With DFT-r2SCAN, we obtain for HgPtSeTe (P4/mmm) (keeping the PtPbSeTe lattice) a mean distance to the nearest neighbour of 2.884 Å and a mean distance from the Hg site to its 6 nearest neighbours of 2.915 Å. With DFT-PBEsol, we obtain for an isolated sheet of CoBrCl (both in-plane lattice constants changed by +1%) a largest spin moment on one atom of 2.440 μB, an energy relative to the unstrained cell of 1.170 meV/atom and a mean in-plane stress, positive in tension of 0.511 N/m. With DFT-PBEsol, we obtain for Ni3Pd (Cmmm) (biaxial ε∥ = -1.2%, (100) plane) a lattice constant a of 5.121 Å, a lattice constant b of 7.014 Å, a lattice constant c of 2.542 Å, a density of 10.28 g/cm³, a mean distance to the nearest neighbour of 2.516 Å and a shortest distance from Pd to its first shell of neighbours of 2.516 Å. Calculations on Zn3SSeTe (P3m1) with Stillinger-Weber (force field) (remark: without LO-TO splitting) yield a top optical phonon of 441 cm-1. With WC, we obtain for Cd3Pb3STe5 (Pmmm) a density of states within about 0.4 eV of the Fermi level of 0.176 states/eV per atom. With r²SCAN+D3(BJ), we obtain for TiF2Cl2 (Cmmm) a volume of 22.5 Å³/atom. Calculations on NiFe7 (C2/m) with PET-OMat-S (machine-learned potential) yield a shear modulus (Hill average) of 73.95 GPa and a Young's modulus (Hill average) of 188.6 GPa. With DFT-PBEsol, we obtain for fluorite-type scandium dihydride (remark: without LO-TO splitting) a top optical phonon of 1207 cm-1.